Computed values

| Crystal | Space group | Theory | Remark | Result |
|---|---|---|---|---|
| LaPd4In3 | R-3m | DFT (r2SCAN) | - | electric field gradient (EFG) Vzz at lanthanum nuclei -5.16 ×10²¹ V/m²; ηQ(La) 0.00; magnitude of CQ(La) 25.7 MHz; highest nuclear quadrupole resonance frequency of lanthanum 5.51 MHz |
| ScZr2Pd2 | P4/mbm | DFT (r2SCAN) | - | ΔHf -0.57 eV per atom |
| Sc6MgIn | P4/mmm | DFT (r2SCAN) | - | volume per atom 23.8 Å³ per atom |
| Y3Co3Ga8 | Immm | DFT (r2SCAN) | - | Ga 4p PDOS per atom integrated over occupied states 2.3; centre of gravity of the occupied Ga 4p states with respect to the Fermi energy -3.40 eV |
| K2AgCl4 | P4/mmm | r2SCAN+rVV10 shifted to the HSE06 gap | - | theoretical optical absorption onset relative to Eg 0.04 eV; optical absorption edge at 10 μm⁻¹ (direct transitions only) 1.69 eV; absorption coefficient at 589 nm from direct transitions 0.00 per μm; ideal solar cell efficiency η (thickness L = 0.5 μm, direct absorption) 13.5 % |
| C15H16O4S | P-1 | r2SCAN+rVV10 | - | electric field gradient (EFG) Vzz at sulfur nuclei 7.79 ×10²¹ V/m²; ηQ(S) 0.12; magnitude of CQ(S) 13.1 MHz; highest nuclear quadrupole resonance frequency of sulfur 6.55 MHz |
| MgGe2Se3 | Immm | r2SCAN with spin–orbit coupling | - | energy separation of the spin-split valence bands 0.00 meV; valence-band spin-splitting coefficient α 0.00 eV Å; energy separation of the spin-split conduction bands 0.00 meV; conduction-band spin-splitting constant α 0.00 eV Å |
| CeFe2SiC | Cmcm | DFT (r2SCAN) | - | volume per atom 14.2 Å³ per atom |
| Rb2C6O4Br2·2H2O | P2_1/c | r2SCAN+rVV10 | - | conduction-band density-of-states effective mass 11 m_e; effective density of states at the conduction band edge at 300 K 9.4e+20 cm⁻³; energy difference between the first and second conduction bands 0.00 eV; hole effective mass 3.8 m_e; hole DOS effective mass 10 m_e; effective density of states at the valence band edge at 300 K 8.5e+20 cm⁻³ |
| double perovskite neodymium magnesium titanate | - | DFT (r2SCAN) | - | valence-band hole effective mass at an angle of 8° to the reciprocal axis c* 2.9 m_e; effective mass of holes in the b direction 3.4 m_e; mh at 8° to [100] 4.5 m_e |
| DyAl2Si2 | P-3m1 | DFT (r2SCAN) | metallic, and in good metals electrons carry most of the heat | bulk-to-shear modulus ratio 1.80; longitudinal sound velocity vL 5.69 km/s; transverse acoustic velocity 3.22 km/s; mean sound velocity vm 3.58 km/s; Debye temperature TD 393 K; minimum phonon thermal conductivity 0.92 W/mK |
| Rh5Sb | Cmmm | DFT (r2SCAN) | - | electric field gradient (EFG) Vzz at antimony nuclei 2.53 ×10²¹ V/m²; ηQ(Sb) 0.49; magnitude of CQ(Sb) 33.2 MHz; highest nuclear quadrupole resonance frequency of antimony 9.55 MHz |